{"compound": "ordered Cd0.5Hg0.5S (10-10)", "space_group": "R-3m", "system": "4.7 Å thick film", "method": "DFT (PBEsol)", "surface energy [J/m²]": 0.5}
{"compound": "Ca2V2O7", "space_group": "C2/m", "system": "(110) surface, 16.7 Å film", "method": "PBEsol+U", "remark": "doubtful: it includes the strain energy of another functional's geometry", "surface energy [J/m²]": 0.5}
{"compound": "FrPbSb", "space_group": "C2/m", "system": "(010) surface, 9.2 Å film", "method": "DFT (PBEsol)", "surface energy [J/m²]": 0.3}
{"compound": "CdHgTe2", "space_group": "Pnma", "system": "(100) surface, 11.6 Å film", "method": "PET-OMAD-S (machine-learned potential)", "surface energy [J/m²]": 0.2}
{"compound": "Ta2Mo2C3", "space_group": "C2/m", "system": "(010) surface, 7.7 Å film", "method": "r2SCAN+D3(BJ)", "surface energy [J/m²]": 3.7}
{"compound": "YCo2AlC (100)", "space_group": "Cmcm", "system": "3.8 Å thick film", "method": "r2SCAN+rVV10", "surface energy [J/m²]": 2.2}
{"compound": "Ca4Se3 (10-11)", "space_group": "R-3m", "system": "3.5 Å thick film", "method": "SevenNet-l3i5 (machine-learned potential)", "surface energy [J/m²]": 0.5}
{"compound": "PbSn2S2Se", "space_group": "Cmc21", "system": "(110) surface, 17.0 Å film", "method": "DFT-LDA", "remark": "doubtful: it includes the strain energy of another functional's geometry", "surface energy [J/m²]": 0.2}
{"compound": "ordered BeSe0.5Te0.5 (110)", "space_group": "I-42d", "system": "9.5 Å thick film", "method": "DFT (PBEsol)", "surface energy [J/m²]": 0.6}
{"compound": "K2MgH4 (100)", "space_group": "I4/mmm", "system": "10.0 Å thick film", "method": "optB88-vdW", "surface energy [J/m²]": 0.5}
{"compound": "Rb2ReCl6", "space_group": "Fm-3m", "system": "(111) surface, 17.2 Å film", "method": "r2SCAN+D3(BJ)", "remark": "not the ground state; doubtful: it includes the strain energy of another functional's geometry", "surface energy [J/m²]": 0.2}
{"compound": "Sc4IrCoNi2 (11-20)", "space_group": "R-3m", "system": "6.6 Å thick film", "method": "r2SCAN meta-GGA", "surface energy [J/m²]": 1.7}
{"compound": "LaYO3 (0001)", "space_group": "R-3", "system": "10.2 Å thick film", "method": "DFT (PBEsol)", "surface energy [J/m²]": 1.0}
{"compound": "Sr2PdZn (11-20)", "space_group": "R3m", "system": "8.8 Å thick film", "method": "DFT-LDA", "remark": "doubtful: it includes the strain energy of another functional's geometry", "surface energy [J/m²]": 0.8}
{"compound": "Zr2AuGe2", "space_group": "P4/mbm", "system": "(100) surface, 3.4 Å film", "method": "MS1", "remark": "doubtful: it includes the strain energy of another functional's geometry", "surface energy [J/m²]": 1.5}
{"compound": "YHfNi2Al4", "space_group": "Amm2", "system": "(010) surface, 10.1 Å film", "method": "AM05", "remark": "doubtful: it includes the strain energy of another functional's geometry", "surface energy [J/m²]": 2.1}
{"compound": "D022 VPd3 (100)", "space_group": "I4/mmm", "system": "3.8 Å thick film", "method": "PET-OMat-S (machine-learned potential)", "remark": "not the ground state", "surface energy [J/m²]": 1.7}
{"compound": "Ti4IrCu (110)", "space_group": "P4/mmm", "system": "6.4 Å thick film", "method": "DFT-LDA", "remark": "doubtful: it includes the strain energy of another functional's geometry", "surface energy [J/m²]": 2.5}
{"compound": "HfTaNb (11-20)", "space_group": "P3m1", "system": "11.7 Å thick film", "method": "BEEF-vdW", "remark": "doubtful: it includes the strain energy of another functional's geometry", "surface energy [J/m²]": 2.2}
{"compound": "Cu2Al", "space_group": "P-3m1", "system": "(10-10) surface, 3.6 Å film", "method": "r2SCAN meta-GGA", "surface energy [J/m²]": 1.7}
{"compound": "MgBeSe2", "space_group": "I-42d", "system": "(110) surface, 10.0 Å film", "method": "MS1", "remark": "doubtful: it includes the strain energy of another functional's geometry", "surface energy [J/m²]": 0.5}
{"compound": "Cs2IrCl4Br2 (100)", "space_group": "I4/mmm", "system": "11.1 Å thick film", "method": "MACE-MPA-0 (machine-learned potential)", "surface energy [J/m²]": 0.1}
{"compound": "ZrNb3Al2C2 (11-20)", "space_group": "P3m1", "system": "4.7 Å thick film", "method": "DFT (PBEsol)", "surface energy [J/m²]": 2.6}
{"compound": "Li2SrGeS4 (100)", "space_group": "I-42m", "system": "6.5 Å thick film", "method": "r2SCAN meta-GGA", "remark": "doubtful: it includes the strain energy of another functional's geometry", "surface energy [J/m²]": 0.5}
{"compound": "Nb4B2SnAs (11-20)", "space_group": "P-6m2", "system": "6.6 Å thick film", "method": "DFT (PBEsol)", "surface energy [J/m²]": 2.7}
{"compound": "In2S3", "space_group": "Imm2", "system": "(110) surface, 11.2 Å film", "method": "PBEsol+D3(BJ)", "remark": "doubtful: it includes the strain energy of another functional's geometry", "surface energy [J/m²]": 0.6}
{"compound": "IrNi5Zn4 (101)", "space_group": "P4/mmm", "system": "10.4 Å thick film", "method": "DFT-LDA", "remark": "doubtful: it includes the strain energy of another functional's geometry", "surface energy [J/m²]": 3.0}
{"compound": "Au4CuGa (010)", "space_group": "Cmmm", "system": "10.9 Å thick film", "method": "HSE06 hybrid DFT", "remark": "doubtful: it includes the strain energy of another functional's geometry", "surface energy [J/m²]": 0.8}
{"compound": "Zr3Te (110)", "space_group": "P4/mmm", "system": "5.2 Å thick film", "method": "r2SCAN+D3(BJ)-ATM", "surface energy [J/m²]": 1.4}
{"compound": "TaCo2B4", "space_group": "Immm", "system": "(001) surface, 6.2 Å film", "method": "HISS", "remark": "doubtful: it includes the strain energy of another functional's geometry", "surface energy [J/m²]": 3.3}
{"compound": "hexagonal Ta2N (11-20)", "space_group": "P-31m", "system": "7.9 Å thick film", "method": "PET-OMAD-S (machine-learned potential)", "surface energy [J/m²]": 3.1}
{"compound": "YPd2Ga (100)", "space_group": "Pnma", "system": "7.3 Å thick film", "method": "HSE06 hybrid DFT", "remark": "doubtful: it includes the strain energy of another functional's geometry", "surface energy [J/m²]": 1.5}